H-passivated Si(100)-2×1 with each dimer atom bonded to one H, reaction Si-H* + Ru(chd)(CO)3 → Si-Ru(CO)3(chd·H)* (Ru(chd)(CO)3 = tricarbonyl(1,3-cyclohexadiene)ruthenium), 1.18 nm² periodic slab model
functional: rev-vdW-DF2//r²SCAN+rVV10
remark: not checked against measurements
ΔE, separated reactants → adsorbed products: -0.09 eV

reaction AlH2(EtCp)* → AlH2* + (EtCp)* on Al/Ni-terminated NiAl(110)
functional: r²SCAN+rVV10//rev-vdW-DF2
remark: this method puts whole depositions too far uphill
reaction energy for separately adsorbed reactants and products: 0.31 eV

CH3CCH adsorbed on Al-terminated Al3Ti(110)
functional: optB88-vdW//rev-vdW-DF2
remark: the same calculation in rev-vdW-DF2 missed its lab check
binding energy to the surface (negative if bound): -2.03 eV
formation energy referenced to gas-phase CH4 and H2: 2.74 eV

gaseous In(SiH3)2⁺, cation of: bis(silyl)indium
functional: ωB97M-V//ωB97X-D3(BJ)
ground-state 2S + 1 value: 1

Cl-atom loss on electron ionization of gaseous ClNO (products: NO⁺ + Cl + 2 e⁻)
functional: ωB97M-V//ωB97X-D3(BJ)
remark: not checked against measurements
E_th (thermochemical, 0 K): 10.89 eV

the reaction Al(C2H5)3I* → Al(C2H5)2I* + C2H5* on Al-terminated γ-TiAl(110)
functional: r²SCAN+rVV10//rev-vdW-DF2
remark: the same calculation in rev-vdW-DF2 missed its lab check; the slab's lower magnetic state isn't used
activation energy from the adsorbed reactant: 0.59 eV

ScNiGe in Pnma, r²SCAN geometry, b < a < c setting
functional: LAK
ρ₀λ product along a (constant mean free path approximation): 20.0 ×10⁻¹⁶ Ω m²
(ρ₀λ)_b, constant mean free path: 10.4 ×10⁻¹⁶ Ω m²
product of bulk resistivity and electron mean free path for current along c, with constant mean free path: 31.8 ×10⁻¹⁶ Ω m²
ratio λ/⟨σ⟩ of mean free path to direction-averaged conductivity (constant λ): 16.9 ×10⁻¹⁶ Ω m²

displacement of 2 H2O from [Cu(H2O)6]²⁺(aq) by C3H4N2(aq) to form [Cu(C3H4N2)(H2O)4]²⁺(aq), ligand, in any protonation state: imidazole
functional: LC-ωPBE-D3(BJ)/SMD//B3LYP-D4 with no outer waters
remark: the same calculation in ωB97M-V/SMD missed its lab check; the method's mean absolute error on like measurements is 8.8 log units
log10 K_assoc at T = 25 °C: 8.5

B-tantala in C2/c, Fe interstitial
functional: DD-RSH-CAM
remark: a lower state may be missing; less sure for a partly filled d or f shell; a charge may not be stable; this method missed its lab check
(2+/+) double donor level above the valence band: 5.09 eV
(2+/+) double donor level below the conduction band: 0.56 eV
(+/0) donor level above the valence band: 5.26 eV
(+/0) donor level below the conduction band: 0.39 eV

zinc blende AlN co-doped with 25% Mg and 25% Ti on the cation sites, no applied stress, one SQS realization with cell contents Al24Mg12Ti12N48
functional: HSE06 on r²SCAN+rVV10 geometries
remark: not checked against measurements
ΔE_VBM with respect to the wurtzite phase (aligned at anion sites): -0.03 eV
shift of the conduction band minimum from its wurtzite-phase value, referenced to the anions: -0.36 eV

gaseous TaCl4(hmds), hmds: bis(trimethylsilyl)amido
functional: PBE0-D3(BJ)
dipole moment μ: 4.93 D
highest occupied molecular orbital eigenvalue, ε_HOMO: -8.00 eV
theoretical H-L gap: 5.04 eV
E_ZPVE: 619.3 kJ/mol
S⦵(298 K): 667 J/(mol K)
strongest IR band position (harmonic): 916 1/cm

(101) face of alpha-cristobalite SiO2 with 2.4 O-bound trimethylsilyl groups and 2.4 OH groups per square nanometre, F atom (bonded to B; one of 3 alike) of intact adsorbed BF3, 0.61 nm⁻² coverage
functional: r²SCAN ΔSCF on r²SCAN+rVV10 geometries
remark: its lab check passed, but had no case like this; one of several forms of this termination
BE(F 1s) relative to E_vac of the surface prior to adsorption (single-line experimental calibration): 691.59 eV

S substituting for Ru at the coincidence interface of RuAl(110) with Ti-terminated TiN(111), interfacial solute density of one atom per 1.64 nm², 13:21 surface cells in coincidence at 11.3°, TiN side strained by 1.7% and -1.2%
functional: r2SCAN
remark: not checked against measurements; an idealized interface, with no sites tried inside the TiN; the conductor would break within itself first
energy change on moving a substitutional solute atom from bulk RuAl to the TiN fracture surface: -4.75 eV

ZrAl3-type Pd3In, after r2SCAN structural relaxation
functional: PBEsol
mean Fermi velocity v_F: 5.59 ×10⁵ m/s

otherwise H-covered Ge(001) with a (2×1) reconstruction, reaction SiH3* + H* → SiH2* + H2(g) (elimination from an adsorbed fragment; the group's H leaves with the other site's H) at the two atoms of one dimer (Ge-SiH3 and Ge-H), 2.56 nm² simulation cell
functional: r²SCAN+rVV10
remark: a structure isn't fully relaxed; the path's product lies well above the lowest
ZPE(separated products) − ZPE(initial state): -0.19 eV

BHF2 adsorbed on Ir(211)
functional: rev-vdW-DF2
remark: this method missed its lab check; some starts fell apart, so it may be short-lived
binding energy to the surface (negative if bound): -0.22 eV
energy of formation from HF(g), BH3(g) and H2(g): -3.18 eV